Task: estimate the r²SCAN+rVV10 on rev-vdW-DF2 geometries result for an ordered monolayer of the carboxylic acid C9H18O2 (R-COOH → RCOO* + ½ H2, R = octyl) on bare θ-TaN(0001), Ta termination (remark: not checked against measurements; the uncoated surface has a lower, rebuilt form; a small difference, which magnifies errors; at one density or more, a carboxylate has bent over, and binds through its carbon too).
Answer: differential reaction energy per molecule from 3.84 to 4.48 molecules/nm² (negative = favorable) -3.2 eV and differential reaction energy per molecule from 4.48 to 5.38 molecules/nm² (negative = favorable) -1.3 eV

Q: What does r²SCAN+rVV10 give for a shorted capacitor of polar (Pca21) Hf0.5Zr0.5O2 (001) on Ti-ended TiN(111) and under RuAl(110) (8 cation planes thick, ordered alloy, rock-salt TiN and CsCl-type RuAl strained to fit the film, abrupt single-domain model, polarization counted from cubic fluorite, polarized toward the top interface, at the interface that the polarization points away from) (remark: not checked against measurements)?
A: The areal density of contacts between oxygen in the film and titanium in the electrode is 22.7 per nm², the min. contact length (film O to electrode Ti) is 2.07 Å, the mean contact distance d(O_film–Ti_electrode) is 2.15 Å, the areal density of contacts between zirconium in the film and titanium in the electrode is 12.6 per nm², the min. contact length (film Zr to electrode Ti) is 2.94 Å and the mean contact distance d(Zr_film–Ti_electrode) is 3.44 Å.

Q: What does HSE06 on r²SCAN geometries give for an O atom (bonded to 4 Zn; 3.75 Å from the defect) at an O vacancy holding one H (charge +1; as H on metal; the missing O was bonded to 1 In and 3 Zn; nearest metals Zn at 1.7 Å, In at 1.9 Å, Zn at 2.2 Å, Zn at 2.7 Å and In at 3.3 Å) in amorphous In-Zn oxide (In:Zn = 1:2) (remark: such values missed their lab check; a learned potential made the glass)?
A: The NQCC C_Q for ¹⁷O is 1.97 MHz.

Q: What does r²SCAN + one-dimensional multiphonon theory with HSE06 coupling give for Sc on Mg's site in MgO in Fm-3m (net spin 0 μB at charge +1 and 1 μB at charge 0) (remark: from an extrapolated curve; other routes probably dominate; such values missed their lab check badly, and real capture can be far faster)?
A: The electron capture cross section by direct multiphonon emission at 300 K for the defect in charge state +1 is 2.3e-19 cm².

Q: What does DD-PBE0 on HSE06 geometries give for La on Hf's site next to Lu on Hf's site in monoclinic HfO2 in P21/c (charge -1, spin 1/2, about C1 symmetry, nucleus: O with 1 Hf at 2.07 Å, 1 O at 2.13 Å, 1 Lu at 2.14 Å and 1 La at 2.30 Å, with the most spin) (remark: this charge is never the stable one)?
A: The ¹⁷O Fermi contact term is -51.6 MHz, the electron–nuclear dipolar coupling constant T for ¹⁷O (A∥ = A$_{iso}$ + 2T) is -87.0 MHz, the ¹⁷O quadrupole coupling constant is -9.30 MHz and the net spin within the atom's Voronoi cell is 0.528 electrons.

Task: estimate the DFT-r2SCAN result for a defect pair of a substitutional S impurity at the O site and a Li interstitial in β-gallium(III) oxide in C2/m, #12 (O site (3 × Ga, 1.84–1.94 Å), q = +1) (remark: such values missed their lab check).
Answer: initial-state O 1s core-level binding energy shift relative to the pristine crystal for an atom 3.5 Å from the defect center 0.18 eV, initial-state O 1s core-level binding energy shift relative to the pristine crystal for an atom 4.0 Å from the defect center 0.17 eV and initial-state O 1s core-level binding energy shift relative to the pristine crystal for an atom 4.9 Å from the defect center 0.54 eV

Task: estimate the r²SCAN+rVV10 result for the band of the antisymmetric N-H stretch of NH2 bonded to two Ru (one mode per cell) at the reacting site after the step NH3 → NH2* + H* (NH3 dissociates at a bond to H) on clean (0001) surface of ruthenium (cell area 1.0 nm²) (remark: not checked against measurements; the product may have lower forms).
Answer: IR intensity per cell from the dynamic dipole normal to the surface 0.1 km/mol

Q: What does DFT-HSE06 give for a defect pair of a substitutional C impurity at the O site and a substitutional Y impurity at the Zr site in m-zirconium dioxide (charge +2, spin 1/2, on the O site with 3 Zr at a mean 2.09 Å, about C1 symmetry, nucleus: C with 2 O at 1.37 to 1.40 Å, 2 Zr at 2.31 to 2.54 Å and 1 Y at 2.67 Å, part of the defect and with the most spin)?
A: The ¹³C hyperfine tensor eigenvalue with the smallest absolute value is 20.4 MHz, the ¹³C hyperfine principal value A$_{2}$ (intermediate in magnitude) is 23.3 MHz, the ¹³C hyperfine tensor eigenvalue with the largest absolute value is 189 MHz and the core-polarization contribution to the ¹³C isotropic hyperfine coupling constant is -61.3 MHz.

Q: What does r²SCAN+rVV10 give for CHF3 adsorbed on bare Ta(110) (coverage 0.81 per nm², intact)?
A: The distortion energy of the surface on adsorption is 0.02 eV, the energy cost of distorting the adsorbate from its free geometry to its adsorbed geometry is 0.02 eV, the adsorbate-surface interaction energy relative to the deformed fragments is -0.26 eV, the nonlocal dispersion contribution to the adsorption energy is -0.17 eV, the zero-point energy change upon adsorption (ΔZPE) is 0.01 eV and the highest harmonic vibrational frequency of the adsorbate is 3094 cm⁻¹.

Task: estimate the r²SCAN+rVV10 result for rs-AlN with 8.33 cation% Be and 8.33 cation% Si (fully relaxed Al$_{40}$Be$_{4}$Si$_{4}$N$_{48}$ supercell, one special quasi-random structure).
Answer: mean Bader net atomic charge on aluminum 2.55 e, mean Bader net atomic charge on silicon 3.17 e, mean Bader net atomic charge on beryllium 1.75 e and mean Bader net atomic charge on nitrogen -2.53 e

Q: What does DFT-r2SCAN give for Co diffusion along the Σ13 (510)[001] symmetric tilt grain boundary in fcc Cu (remark: this method missed its lab check)?
A: The solute segregation energy from the preferred site in bulk copper (negative for binding) is -0.12 eV.

Task: estimate the LAK on r²SCAN+rVV10 geometries result for HfS$_{2}$ (P-3m1) with 1.04% Br substitution for S (3.1×10²⁰ cm⁻³) (bulk layered host at its undoped r2SCAN+rVV10 lattice constants, regularly spaced neutral dopants, without spin-orbit effects) (remark: not checked against measurements).
Answer: host-core-aligned shift of the valence band maximum (VBM) with doping -0.025 eV, Bloch spectral weight of the VB edge 99 %, Br-projected weight of the valence-band edge 0.4 %, doping-induced conduction band edge shift (aligned at the host cores) -0.028 eV, conduction-band-edge spectral weight after doping 82 % and fraction of the conduction band edge state on bromine 0.1 %

Q: What does ωB97M-V/C-PCM//B3LYP-D4 with no outer waters give for the aqueous equilibrium [Cu(H2O)6]²⁺ + C5HF6O2⁻ ⇌ [Cu(C5HF6O2)(H2O)4]⁺ + 2 H2O (ligand, in any protonation state: hexafluoroacetylacetonate) (remark: the same calculation in ωB97M-V/SMD missed its lab check)?
A: The log10 of the stability constant at 25 °C is 11.8.

Task: estimate the RPBE//r²SCAN+rVV10 result for F-covered HfN(100) at a coverage of 29.4 F atoms/nm², starting from the clean surface (0.81 nm² surface cell) (remark: a rebuilt layer, which a real surface needn't reach; the slab may be too thin).
Answer: surface work function 6.62 eV and change in work function from the unmodified surface 4.41 eV

Task: estimate the DFT-r2SCAN result for near-interfacial V_O defect containing 2 added F atoms, m-HfO$_{2}$(001) on a-SiO$_{2}$ (6.2 Å from interface 1 on the amorphous SiO$_{2}$ side) (remark: one site in one model; includes a wider rearrangement of the stack; not checked against measurements).
Answer: binding energy (positive if bound) relative to 2 free F atoms (Fermi level at the VBM of monoclinic HfO2) 7.84 eV

Task: estimate the ωB97M-V/SMD//B3LYP-D4 result for the wet-etch step in which OH⁻, with N(CH$_{3}$)$_{4}$⁺ present, breaks the Si-Si bond of SiF$_{2}$-Si on an edge of a ten-atom silicon cluster terminated by H (cluster model of the (100) Si face), in aqueous solution (associative reaction path, 1 M etchant as a preformed complex, 3 added explicit waters) (remark: this method missed its lab check).
Answer: electronic energy of the entrance-channel complex relative to the separated-reactant asymptote -33.8 kJ/mol, electronic energy of INT1 (adduct) relative to the isolated reactants -141.2 kJ/mol, ΔE$_{el}$(TS2, Si–Si cleavage) vs. separated reactants -118.8 kJ/mol, electronic energy of the second intermediate (bond cleaved, new group on the central atom) relative to the separated reactants -119.4 kJ/mol, TS3 electronic energy (H transfer, vs. free reactants) -106.2 kJ/mol and ΔE$_{elec}$ of the product complex vs. separated reactants -234.1 kJ/mol

Task: estimate the LAK on r²SCAN geometries result for an O atom (bonded to 2 In and 1 Ga; 3.31 Å from the defect) at an O vacancy (charge +2; the missing O was bonded to 2 In and 1 Ga; nearest metals In at 2.0 Å, Ga at 2.1 Å, In at 2.7 Å, Zn at 3.1 Å and Ga at 3.1 Å) in a-In–Ga–Zn–O with cation ratio In:Ga:Zn = 4:1:1 (remark: such values missed their lab check; a learned potential made the glass).
Answer: NQCC C_Q for ¹⁷O 5.60 MHz

Q: What does RPBE//rev-vdW-DF2 give for the reaction CH3CH(CH3)OH* → CH3CH(CH2)OH* + H* on Rh(111) precovered with 1.3 hfac per nm² (1.57 nm² cell, hfac: hexafluoroacetylacetonate)?
A: The activation energy (E$_{a}$) relative to the adsorbed reactant state is 0.78 eV.

Task: estimate the DD-PBE0 on HSE06 geometries result for a substitutional Ni impurity at the Si site in Si$_{2}$N$_{2}$O (disilicon dinitride oxide) in Cmc2$_{1}$, #36 (charge +1, spin 5/2, about C1 symmetry, nucleus: Ni with 1 O at 1.75 Å and 3 N at 1.85 to 1.89 Å, part of the defect and with the most spin) (remark: transition-metal guests' couplings missed their lab check; much of the isotropic part may be the PAW potential's error; the orbital term is left out, and may be large).
Answer: isotropic ⁶¹Ni hyperfine interaction 47.7 MHz

Q: What does RPBE//r²SCAN+rVV10 give for initially unpassivated tungsten (110) surface with sulfur adsorbed to an areal density of 4.7 atoms/nm² (0.85 nm² surface cell) (remark: r2SCAN+rVV10 missed its lab check on level shifts)?
A: The surface work function is 4.74 eV and the change in work function from the unmodified surface is 0.10 eV.

Q: What does LAK on r²SCAN geometries give for a Zn atom (bonded to 4 O; 3.39 Å from the defect) at an O vacancy with one H 3.7 Å away (charge -1; as H on metal; the missing O was bonded to 1 In, 1 Ga and 2 Zn; the metals nearest to the vacant site are Zn at 1.6 Å, In at 2.0 Å, In at 2.2 Å, Zn at 2.3 Å and Ga at 3.0 Å) in amorphous In-Ga-Zn oxide (In:Ga:Zn = 4:2:3) (remark: such values missed their lab check; a learned potential made the glass; it may ionize in a larger cell; metals trap two of the electrons, and in HSE06 such forms are almost never as stable as charge +1; the sign means little, as η is near 1)?
A: The ⁶⁷Zn NQCC (C_Q) is -15.2 MHz.

Q: What does PBE0-D3(BJ)/SMD//B3LYP-D4 give for HF attack on a Si(OH)$_{3}$-OSi(OH)$_{3}$ cluster representing SiO$_{2}$ with Si–O bond rupture in aqueous medium (6 additional explicit water molecules, 1 M etchant, associative mechanism) (remark: this method missed its lab check)?
A: The relative Gibbs energy of the pre-reactive complex (25 °C, separated reactants as zero) is 0.3 kJ/mol, the ΔG of TS1 for Si-F bond formation at 25 °C with respect to the separate reactants is 42.7 kJ/mol, the Gibbs free energy of the first intermediate (adduct) relative to the separated reactants at 25 °C is 25.2 kJ/mol, the Gibbs free energy of the second transition state (H transfer) relative to the separated reactants at 25 °C is 31.4 kJ/mol, the relative Gibbs energy of the adduct INT2 (25 °C, separated reactants as zero) is 32.9 kJ/mol and the free energy at 25 °C of the third activated complex (cleavage of the Si-O bond) with the separated reactants taken as zero is 37.1 kJ/mol.

Q: What does RPBE give for Bi_5/RuO$_{2}$(110) (clean surface) (lowest-energy geometry found, no chemical reaction with the support) (remark: the same calculation in r2SCAN+rVV10 missed its lab check; the slab's magnetism may be an artefact)?
A: The E$_{b}$/n relative to isolated adatoms (positive = attractive) is 0.51 eV, the detachment energy of one atom to an isolated adatom is 0.46 eV, the per-atom atomization energy of the supported cluster, to free atoms and the bare surface is 2.22 eV and the splitting energy into 3-atom + 2-atom adsorbed clusters is -0.01 eV.

Task: estimate the DFT-PBEsol result for a 3-atom Nb cluster on TiN(111), with a full layer of F in the places of the next N (lowest form found, including any reaction with the surface) (remark: the same calculation in r2SCAN+rVV10 missed its lab check; it reacts with the surface, and a lower structure may well be missing; an idealized termination).
Answer: E$_{b}$/n relative to isolated adatoms (positive = attractive) 2.10 eV and E/atom above the bulk metal 2.35 eV